Calculated properties

Calculations on the reaction Si-H* + Hf(NEtMe)4 → Si-Hf(NEtMe)3* + HNEtMe (Hf(NEtMe)4 = tetrakis(ethylmethylamido)hafnium) on α-cristobalite SiO2(101) surface with 4.9 Si-H groups per nm² (1.63 nm² cell) with rev-vdW-DF2//r2SCAN+rVV10 (remark: r2SCAN+rVV10 missed its lab check on barriers) yield a barrier height measured from the adsorbed state of 1.18 eV and an energy of the transition state with respect to the separated reactants of 0.57 eV.

Calculations on the reaction Ru(EtCp)* + H2 → RuH* + EtCpH on β-Si3N4(0001) with 6.0 OH and 6.0 NH per nm², carrying the product of O-H* + Ru(EtCp)(NC4H4) → O-Ru(EtCp)* + pyrrole (1.50 nm² cell) with r2SCAN+rVV10 (remark: not checked against measurements; a spin crossing wasn't calculated; the saddle may be that of another motion; the slab has a lower form) yield a barrier height measured from the adsorbed state of 4.21 eV and an energy of the transition state with respect to the separated reactants of 3.59 eV.

Calculations on the reaction HfCl4 → HfCl3* + Cl* at a full inhibitor layer of acetic acid (bound by AcOH → C2H3O2* + ½ H2; 5.2 per nm²) on distorted bare cubic TaN(100) surface (1.54 nm² cell) with rev-vdW-DF2//r2SCAN+rVV10 (remark: not checked against measurements; its electronic state is in doubt; the ideal slab's distortion is peculiar to this cell) yield a barrier height measured from the adsorbed state of 2.04 eV.

Calculations on the reaction Mo(NtBu)2(NMe2)* + H2 → MoH(NtBu)2* + HNMe2 on amorphous WO3 with 4.1 OH per nm² (a model of tungsten's native oxide), carrying the product of O-H* + Mo(NtBu)2(NMe2)2 → O-Mo(NtBu)2(NMe2)* + HNMe2 (1.46 nm² cell) with r2SCAN+rVV10 (remark: not checked against measurements; one patch of a glass that a learned potential made; the precursor's own reaction is doubtful) yield a barrier height measured from the adsorbed state of 1.37 eV, an energy of the transition state with respect to the separated reactants of 1.26 eV, a reaction energy from the separated reactants to the adsorbed products of -0.19 eV, an overall reaction energy, separated reactants to separated products of 0.59 eV and an energy of desorption of the volatile product of 0.78 eV.

Calculations on the reaction O-H* + MoO2Cl2 → O-MoO2Cl* + HCl at a full inhibitor layer of pyridine (bound by pyridine → C5H4N* + H*; 2.0 per nm²), less one molecule per cell, on native oxide of molybdenum, modeled as amorphous MoO3 with 4.1 OH per nm² (1.46 nm² cell) with optB88-vdW//r2SCAN+rVV10 (remark: not checked against measurements; a lower path may exist; from a constrained structure, not a true saddle; its electronic state is in doubt; one patch of a glass that a learned potential made; the constraint may raise the top) yield a barrier height measured from the adsorbed state of 1.08 eV.

Calculations on the reaction C2F3O* + H2O → C2HF3O + OH* at a full inhibitor layer of CF3COOH (bound by CF3COOH → C2OF3* + O* + ½ H2; 3.4 per nm²) on W(110) (clean surface) (1.48 nm² cell) with r2SCAN+rVV10 (remark: this method missed its lab check on layers' densities and losses) yield a barrier height measured from the adsorbed state of 0.79 eV, an energy of the transition state with respect to the separated reactants of -0.12 eV, a reaction energy from the separated reactants to the adsorbed products of -0.74 eV, an overall reaction energy, separated reactants to separated products of 0.87 eV, a reaction energy including product desorption, relative to the separated reactants, with the surface annealed of 0.79 eV and an energy of desorption of the volatile product of 1.61 eV.

With rev-vdW-DF2//r2SCAN+rVV10, we obtain for the reaction MoO2Cl2 → MoO2Cl2* (between the inhibitors) at a full inhibitor layer of butanoic acid (bound by nPrCOOH → C4H7O2* + ½ H2; 5.6 per nm²), less one molecule per cell, on clean TiN(100) (1.78 nm² cell) (remark: not checked against measurements; the adsorbed precursor is ionized, so this holds only at about one per cell; the top may be a constrained point on the way into the layer) a barrier height measured from the adsorbed state of 0.25 eV.

Calculations on the reaction Ru(C5H5)(CO)2* + H2 → RuH(CO)2* + CpH on amorphous Ta2O5 with 4.7 OH per nm², carrying the product of O-H* + RuCpEt(CO)2 → O-Ru(C5H5)(CO)2* + C2H6 (1.27 nm² cell) with rev-vdW-DF2//r2SCAN+rVV10 (remark: not checked against measurements; a higher saddle may lie on the way; one patch of a glass that a learned potential made; the slab has a lower form) yield a barrier height measured from the adsorbed state of 1.29 eV and an energy of the transition state with respect to the separated reactants of 1.22 eV.

With HSE06-D3(BJ)//r2SCAN+rVV10, we obtain for the reaction Ge-H* + RuO4 → Ge-(RuO4·H)* on Si0.5Ge0.5(100) with OH on the Si end and H on the Ge end of each dimer, placed on alternate sides of the row (1.22 nm² cell) (remark: r2SCAN+rVV10 missed its lab check on barriers; a lower, reacted state exists; an electron probably moves on adsorption; its electronic state is in doubt; one random arrangement of the alloy) a barrier height measured from the adsorbed state of 0.14 eV.

Calculations on the reaction MoOF3* + H2 → MoHOF2* + HF on amorphous Al2O3 with 7.2 OH per nm², carrying the product of O-H* + MoOF4 → O-MoOF3* + HF (1.11 nm² cell) with ωB97M-V//r2SCAN+rVV10 (remark: not checked against measurements; a lower path may exist; one patch of a glass that a learned potential made; the slab has a lower form) yield a barrier height measured from the adsorbed state of 1.46 eV and an energy of the transition state with respect to the separated reactants of 1.34 eV.

Calculations on the reaction MoOCl4 → MoOCl3* + Cl* on clean NiAl(110) (0.92 nm² cell) with optB88-vdW//r2SCAN+rVV10 (remark: r2SCAN+rVV10 missed its lab check on barriers) yield a barrier height measured from the adsorbed state of 0.07 eV and an energy of the transition state with respect to the separated reactants of -2.87 eV.

Calculations on the reaction Mo(C6H6)2 → C12H11Mo* + H* (by C-H scission) on native cobalt oxide, modelled as wurtzite CoO(0001) with 5.7 bridging OH/nm² (1.40 nm² cell) with r2SCAN+rVV10 (remark: this method missed its lab check on barriers; a lower path may exist) yield a barrier height measured from the adsorbed state of 1.86 eV.

With rev-vdW-DF2//r2SCAN+rVV10, we obtain for the reaction Mo(cht)(CO)3 → Mo(cht)(CO)2* + CO (Mo(cht)(CO)3 = tricarbonyl(cycloheptatriene)molybdenum) on amorphous HfO2 with 6.7 OH per nm² (1.19 nm² cell) (remark: r2SCAN+rVV10 missed its lab check on barriers; one patch of a glass that a learned potential made; the saddle may be that of another motion) a barrier height measured from the adsorbed state of 1.82 eV and an energy of the transition state with respect to the separated reactants of 0.83 eV.

With optB88-vdW//r2SCAN+rVV10, we obtain for the reaction Si-H* + MoCl5 → Si-Cl* + MoHCl4 on SiC (4H polytype, (0001) surface, one H bound to each top Si) (0.98 nm² cell) (remark: r2SCAN+rVV10 missed its lab check on barriers; on the hexagonally stacked one of this polytype's two terraces) a barrier height measured from the adsorbed state of 1.43 eV and an energy of the transition state with respect to the separated reactants of 0.94 eV.

Calculations on the reaction C2H5S* → C2H5* + S* at a full inhibitor layer of diethyl disulfide (bound by Et2S2 → 2 C2H5S*; 2.6 per nm²) on bare Mo(110) (1.54 nm² cell) with rev-vdW-DF2//r2SCAN+rVV10 (remark: r2SCAN+rVV10 missed its lab check on layers' densities and losses) yield an activation energy of 0.46 eV.

With optB88-vdW//r2SCAN+rVV10, we obtain for the reaction Ru(EtCp)* + H2 → RuH* + EtCpH on O-Ru(EtCp)*-modified a-TiO2 (4.1 OH per square nanometre), the chemisorbed product of O-H* + Ru(EtCp)(NC4H4) → O-Ru(EtCp)* + pyrrole (1.46 nm² cell) (remark: not checked against measurements; from a constrained structure, not a true saddle; one patch of a glass that a learned potential made) a barrier height measured from the adsorbed state of 1.69 eV and an energy of the transition state with respect to the separated reactants of 1.50 eV.

With RPBE//r2SCAN+rVV10, we obtain for the reaction C8H20NSi* + H2O → SiMe2(nBu)(NMe2) + OH* at a full inhibitor layer of butyl(dimethylamino)dimethylsilane (bound by SiMe2(nBu)(NMe2) → SiC8H20N* + ½ H2; 1.3 per nm²) on Cu(111) (clean surface) (1.48 nm² cell) (remark: r2SCAN+rVV10 missed its lab check on layers' densities and losses) a barrier height measured from the adsorbed state of 1.24 eV, an energy of the transition state with respect to the separated reactants of 1.17 eV, a reaction energy from the separated reactants to the adsorbed products of -0.74 eV, an overall reaction energy, separated reactants to separated products of -1.60 eV and an energy of desorption of the volatile product of -0.86 eV.

Calculations on the reaction HfCp(NMe2)3 → C11H22HfN3* + H* (by C-H scission; HfCp(NMe2)3 = (cyclopentadienyl)tris(dimethylamido)hafnium) on Ir(111) (clean surface) (1.02 nm² cell) with r2SCAN+rVV10 (remark: this method missed its lab check on barriers; crowded by its periodic images; the adsorbed molecule has a nearly broken bond) yield a barrier height measured from the adsorbed state of 1.06 eV.

With r2SCAN+rVV10, we obtain for the reaction Mo(NtBu)2(NMe2)* + H2 → MoH(NtBu)2* + HNMe2 on hydroxylated monoclinic ZrO2(-111), with 4.5 bridging OH per nm², carrying the product of O-H* + Mo(NtBu)2(NMe2)2 → O-Mo(NtBu)2(NMe2)* + HNMe2 (1.33 nm² cell) (remark: not checked against measurements) a barrier height measured from the adsorbed state of 1.62 eV, an energy of the transition state with respect to the separated reactants of 1.53 eV, a reaction energy from the separated reactants to the adsorbed products of -0.05 eV, an overall reaction energy, separated reactants to separated products of 0.86 eV and an energy of desorption of the volatile product of 0.91 eV.

With r2SCAN+rVV10, we obtain for the reaction C7H5O* + H2 → benzaldehyde + H* at a full inhibitor layer of benzaldehyde (bound by benzaldehyde → C7H5O* + ½ H2; 2.5 per nm²) on Ru(0001) (clean surface) (1.57 nm² cell) (remark: this method missed its lab check on layers' densities and losses; includes a rearrangement of the surface) a barrier height measured from the adsorbed state of 0.07 eV.

With r2SCAN+rVV10, we obtain for the reaction Si(nPr)(OMe)3 → Si(nPr)(OMe)2* + OMe* (with one of the surface's OH pulled off it and onto the Si in the product's settled form, so that the unit has no bond to the surface; Si(nPr)(OMe)3 = trimethoxy(propyl)silane) on native copper oxide modeled as Cu2O(100) with 5.6 bridging OH nm⁻² (1.43 nm² cell) (remark: this method missed its lab check on barriers; a lower path may exist) a barrier height measured from the adsorbed state of 1.05 eV and an energy of the transition state with respect to the separated reactants of -0.08 eV.

With ωB97M-V//r2SCAN+rVV10, we obtain for the reaction C4H9S* → C4H8 + SH* at a full inhibitor layer of butanethiol (bound by BuSH + OH* → C4H9S* + H2O; 5.5 per nm²) on hydroxylated wurtzite ZnO(0001), with 5.6 bridging OH per nm² (1.44 nm² cell) (remark: r2SCAN+rVV10 missed its lab check on layers' densities and losses; the polar slab has an unscreened field) an activation energy of 3.04 eV, a reaction energy to the adsorbed products of 0.93 eV, an energy change of reaction, with the gaseous product released from the surface of 1.44 eV and an energy of desorption of the volatile product of 0.51 eV.

With rev-vdW-DF2//r2SCAN+rVV10, we obtain for the reaction Mo(NtBu)2(NMe2)2 → C12H29MoN4* + H* (by C-H scission; Mo(NtBu)2(NMe2)2 = bis(tert-butylimido)bis(dimethylamido)molybdenum) on disordered RuO2 layer on Ru(0001), with 3.8 OH per nm² (a model of ruthenium's native oxide) (1.57 nm² cell) (remark: r2SCAN+rVV10 missed its lab check on barriers; includes a change of the surface's moments; its electronic state is in doubt; one patch of a glass that a learned potential made) a barrier height measured from the adsorbed state of 1.07 eV.

With ωB97M-V//r2SCAN+rVV10, we obtain for the reaction Mo(MeCp)(CO)(NO)* + H2 → Mo(MeCp)(CO)(NO)(H2) (which leaves the surface) on AlN(0001), with NH2 on three in four of the top Al atoms and NH3 on the rest, carrying the product of Mo(MeCp)(CO)2(NO) → Mo(MeCp)(CO)(NO)* + CO (1.00 nm² cell) (remark: not checked against measurements; the polar slab has an unscreened field) a barrier height measured from the adsorbed state of 0.89 eV, an energy of the transition state with respect to the separated reactants of 0.76 eV, a reaction energy from the separated reactants to the adsorbed products of 0.00 eV, an overall reaction energy, separated reactants to separated products of 0.67 eV and an energy of desorption of the volatile product of 0.67 eV.

Calculations on the reaction O-H* + HfCp(NMe2)3 → O-Hf(NMe2)3* + CpH (with further changes of bonds; HfCp(NMe2)3 = (cyclopentadienyl)tris(dimethylamido)hafnium) on hydroxylated rutile SnO2(110) with terminal and bridging OH at 4.7 and 4.7 per nm² respectively (1.29 nm² cell) with rev-vdW-DF2//r2SCAN+rVV10 (remark: r2SCAN+rVV10 missed its lab check on barriers; a higher saddle may lie on the way; a lower path may exist; an electron probably moves on adsorption; sensitive to the slab's thickness) yield a barrier height measured from the adsorbed state of 1.07 eV.

With HSE06-D3(BJ)//r2SCAN+rVV10, we obtain for the reaction O-H* + Hf(OtBu)4 → O-Hf(OtBu)3* + tBuOH (Hf(OtBu)4 = tetrakis(tert-butoxo)hafnium) on a-Si2N2O with mixed termination (1.7 NH2 + 3.4 OH + 3.4 NH per nm²) (1.18 nm² cell) (remark: r2SCAN+rVV10 missed its lab check on barriers; a lower, reacted state exists; crowded by its periodic images; its edge-sharing tetrahedra may be unusually reactive; one patch of a glass that a learned potential made; the slab has a lower form) a barrier height measured from the adsorbed state of 0.34 eV.

Calculations on the reaction Ru(C6H6)(chd·H)* + H2 → RuH(C6H6)* + chd·H2 on Si(100)-(2×1), with one H on each dimer atom, carrying the product of Si-H* + Ru(C6H6)(chd) → Si-Ru(C6H6)(chd·H)* (1.18 nm² cell) with optB88-vdW//r2SCAN+rVV10 (remark: not checked against measurements; a higher saddle may lie on the way; a lower path may exist; the saddle covers only part of the step) yield a barrier height measured from the adsorbed state of 0.91 eV and an energy of the transition state with respect to the separated reactants of 0.80 eV.

Calculations on the reaction Ru(tmm)(CO)3 → Ru(tmm)(CO)2* + CO* (Ru(tmm)(CO)3 = tricarbonyl(trimethylenemethane)ruthenium) on bare WC(0001), ending in W (0.88 nm² cell) with optB88-vdW//r2SCAN+rVV10 (remark: r2SCAN+rVV10 missed its lab check on barriers; a lower path may exist; the adsorbed molecule has a nearly broken bond) yield a barrier height measured from the adsorbed state of 0.35 eV.